First-principles data

beta-CdC₂O₄; DFT (r2SCAN); root mean square displacement (RMSD) of Cd along the crystallographic a axis at 298 K: 0.116 Å; rms displacement of Cd along the b axis at 298 K: 0.111 Å; √⟨u_c²⟩ of Cd at 298 K: 0.114 Å; root mean square displacement (RMSD) of C along the crystallographic a axis at 298 K: 0.094 Å; rms displacement of C along the b axis at 298 K: 0.101 Å; √⟨u_c²⟩ of C at 298 K: 0.102 Å
Ag2SiP2 in I-42d; DFT (r2SCAN); √⟨u_c²⟩ of Ag at 298 K: 0.140 Å; u_rms of Ag perpendicular to c at 298 K: 0.147 Å; √⟨u_c²⟩ of Si at 298 K: 0.083 Å; u_rms of Si perpendicular to c at 298 K: 0.081 Å; √⟨u_c²⟩ of P at 298 K: 0.100 Å; u_rms of P perpendicular to c at 298 K: 0.086 Å
Pu₂C₃N₆ in C2/m; DFT (r2SCAN); root mean square displacement (RMSD) of N along the crystallographic a axis at 298 K: 0.113 Å; rms displacement of N along the b axis at 298 K: 0.120 Å; √⟨u_c²⟩ of N at 298 K: 0.079 Å
Ca₃Si₂P₄ in P2₁/c; DFT (r2SCAN); root mean square displacement (RMSD) of Ca along the crystallographic a axis at 298 K: 0.095 Å; rms displacement of Ca along the b axis at 298 K: 0.095 Å; √⟨u_c²⟩ of Ca at 298 K: 0.096 Å; root mean square displacement (RMSD) of Si along the crystallographic a axis at 298 K: 0.081 Å; rms displacement of Si along the b axis at 298 K: 0.078 Å; √⟨u_c²⟩ of Si at 298 K: 0.077 Å
ThCa₂Si₈O₂₀ in I422; DFT (r2SCAN); √⟨u_c²⟩ of O at 298 K: 0.119 Å; u_rms of O perpendicular to c at 298 K: 0.113 Å
SnCoMgO₄ in Imma; r2SCAN+U; root mean square displacement (RMSD) of Sn along the crystallographic a axis at 298 K: 0.066 Å; rms displacement of Sn along the b axis at 298 K: 0.053 Å; √⟨u_c²⟩ of Sn at 298 K: 0.060 Å; root mean square displacement (RMSD) of O along the crystallographic a axis at 298 K: 0.076 Å; rms displacement of O along the b axis at 298 K: 0.071 Å; √⟨u_c²⟩ of O at 298 K: 0.074 Å
RuLa₂Ba₄SbO₁₂ in C2/m; DFT (r2SCAN); root mean square displacement (RMSD) of O along the crystallographic a axis at 298 K: 0.111 Å; rms displacement of O along the b axis at 298 K: 0.122 Å; √⟨u_c²⟩ of O at 298 K: 0.111 Å
AgZnF4 in P21/c; DFT (r2SCAN); root mean square displacement (RMSD) of Ag along the crystallographic a axis at 298 K: 0.101 Å; rms displacement of Ag along the b axis at 298 K: 0.108 Å; √⟨u_c²⟩ of Ag at 298 K: 0.109 Å; root mean square displacement (RMSD) of Zn along the crystallographic a axis at 298 K: 0.092 Å; rms displacement of Zn along the b axis at 298 K: 0.100 Å; √⟨u_c²⟩ of Zn at 298 K: 0.100 Å
PdTb₂BaO₅ in P4/mbm; DFT (r2SCAN); √⟨u_c²⟩ of Ba at 298 K: 0.090 Å; u_rms of Ba perpendicular to c at 298 K: 0.080 Å; √⟨u_c²⟩ of Tb at 298 K: 0.066 Å; u_rms of Tb perpendicular to c at 298 K: 0.063 Å; √⟨u_c²⟩ of Pd at 298 K: 0.051 Å; u_rms of Pd perpendicular to c at 298 K: 0.062 Å
NbOBr₃ in P4̄2₁m; r2SCAN+rVV10; √⟨u_c²⟩ of Nb at 298 K: 0.075 Å; u_rms of Nb perpendicular to c at 298 K: 0.127 Å; √⟨u_c²⟩ of O at 298 K: 0.079 Å; u_rms of O perpendicular to c at 298 K: 0.146 Å; √⟨u_c²⟩ of Br at 298 K: 0.143 Å; u_rms of Br perpendicular to c at 298 K: 0.142 Å
Al₂Fe₃B₂ in Cmmm; DFT (r2SCAN); root mean square displacement (RMSD) of B along the crystallographic a axis at 298 K: 0.057 Å; rms displacement of B along the b axis at 298 K: 0.069 Å; √⟨u_c²⟩ of B at 298 K: 0.065 Å
ScTe in P63/mmc; DFT (r2SCAN); √⟨u_c²⟩ of Sc at 298 K: 0.095 Å; u_rms of Sc perpendicular to c at 298 K: 0.114 Å; √⟨u_c²⟩ of Te at 298 K: 0.096 Å; u_rms of Te perpendicular to c at 298 K: 0.088 Å
LiVPO4 in Cmcm; r2SCAN+U; root mean square displacement (RMSD) of Li along the crystallographic a axis at 298 K: 0.153 Å; rms displacement of Li along the b axis at 298 K: 0.102 Å; √⟨u_c²⟩ of Li at 298 K: 0.096 Å; root mean square displacement (RMSD) of V along the crystallographic a axis at 298 K: 0.064 Å; rms displacement of V along the b axis at 298 K: 0.064 Å; √⟨u_c²⟩ of V at 298 K: 0.067 Å
Ba2CuO3 in Immm; DFT (r2SCAN); root mean square displacement (RMSD) of Ba along the crystallographic a axis at 298 K: 0.083 Å; rms displacement of Ba along the b axis at 298 K: 0.085 Å; √⟨u_c²⟩ of Ba at 298 K: 0.082 Å; root mean square displacement (RMSD) of Cu along the crystallographic a axis at 298 K: 0.086 Å; rms displacement of Cu along the b axis at 298 K: 0.076 Å; √⟨u_c²⟩ of Cu at 298 K: 0.075 Å
SnInFe₂O₆ in P1; r2SCAN+U; root mean square displacement (RMSD) of Sn along the crystallographic a axis at 298 K: 0.059 Å; rms displacement of Sn along the b axis at 298 K: 0.059 Å; √⟨u_c²⟩ of Sn at 298 K: 0.061 Å; root mean square displacement (RMSD) of O along the crystallographic a axis at 298 K: 0.072 Å; rms displacement of O along the b axis at 298 K: 0.073 Å; √⟨u_c²⟩ of O at 298 K: 0.078 Å
BaSr4O5 in C2/m; DFT (r2SCAN); root mean square displacement (RMSD) of O along the crystallographic a axis at 298 K: 0.093 Å; rms displacement of O along the b axis at 298 K: 0.093 Å; √⟨u_c²⟩ of O at 298 K: 0.093 Å
Cu2BeSiSe4 in I-42m; DFT (r2SCAN); √⟨u_c²⟩ of Cu at 298 K: 0.112 Å; u_rms of Cu perpendicular to c at 298 K: 0.122 Å; √⟨u_c²⟩ of Be at 298 K: 0.105 Å; u_rms of Be perpendicular to c at 298 K: 0.105 Å; √⟨u_c²⟩ of Si at 298 K: 0.085 Å; u_rms of Si perpendicular to c at 298 K: 0.085 Å
BiGeF7 in P21; DFT (r2SCAN); root mean square displacement (RMSD) of Bi along the crystallographic a axis at 298 K: 0.085 Å; rms displacement of Bi along the b axis at 298 K: 0.085 Å; √⟨u_c²⟩ of Bi at 298 K: 0.080 Å; root mean square displacement (RMSD) of Ge along the crystallographic a axis at 298 K: 0.079 Å; rms displacement of Ge along the b axis at 298 K: 0.082 Å; √⟨u_c²⟩ of Ge at 298 K: 0.075 Å
Al₄NiYGe₂ in R3̄m; DFT (r2SCAN); √⟨u_c²⟩ of Y at 298 K: 0.081 Å; u_rms of Y perpendicular to c at 298 K: 0.079 Å; √⟨u_c²⟩ of Ni at 298 K: 0.067 Å; u_rms of Ni perpendicular to c at 298 K: 0.066 Å; √⟨u_c²⟩ of Al at 298 K: 0.083 Å; u_rms of Al perpendicular to c at 298 K: 0.080 Å
SnSO₄ in Pnma; r2SCAN+rVV10; root mean square displacement (RMSD) of Sn along the crystallographic a axis at 298 K: 0.131 Å; rms displacement of Sn along the b axis at 298 K: 0.131 Å; √⟨u_c²⟩ of Sn at 298 K: 0.144 Å; root mean square displacement (RMSD) of S along the crystallographic a axis at 298 K: 0.117 Å; rms displacement of S along the b axis at 298 K: 0.103 Å; √⟨u_c²⟩ of S at 298 K: 0.116 Å
BaZn₂P₂O₈ in P2₁/c; DFT (r2SCAN); root mean square displacement (RMSD) of P along the crystallographic a axis at 298 K: 0.088 Å; rms displacement of P along the b axis at 298 K: 0.084 Å; √⟨u_c²⟩ of P at 298 K: 0.091 Å; root mean square displacement (RMSD) of O along the crystallographic a axis at 298 K: 0.121 Å; rms displacement of O along the b axis at 298 K: 0.119 Å; √⟨u_c²⟩ of O at 298 K: 0.121 Å
ZrGa2 in Cmmm; DFT (r2SCAN); root mean square displacement (RMSD) of Zr along the crystallographic a axis at 298 K: 0.066 Å; rms displacement of Zr along the b axis at 298 K: 0.065 Å; √⟨u_c²⟩ of Zr at 298 K: 0.068 Å; root mean square displacement (RMSD) of Ga along the crystallographic a axis at 298 K: 0.084 Å; rms displacement of Ga along the b axis at 298 K: 0.088 Å; √⟨u_c²⟩ of Ga at 298 K: 0.085 Å
delta-AlO₃H₃; DFT (r2SCAN); root mean square displacement (RMSD) of Al along the crystallographic a axis at 298 K: 0.062 Å; rms displacement of Al along the b axis at 298 K: 0.060 Å; √⟨u_c²⟩ of Al at 298 K: 0.060 Å; root mean square displacement (RMSD) of O along the crystallographic a axis at 298 K: 0.072 Å; rms displacement of O along the b axis at 298 K: 0.073 Å; √⟨u_c²⟩ of O at 298 K: 0.071 Å
WDyB₄ in Pbam; DFT (r2SCAN); root mean square displacement (RMSD) of Dy along the crystallographic a axis at 298 K: 0.052 Å; rms displacement of Dy along the b axis at 298 K: 0.052 Å; √⟨u_c²⟩ of Dy at 298 K: 0.050 Å; root mean square displacement (RMSD) of W along the crystallographic a axis at 298 K: 0.041 Å; rms displacement of W along the b axis at 298 K: 0.041 Å; √⟨u_c²⟩ of W at 298 K: 0.042 Å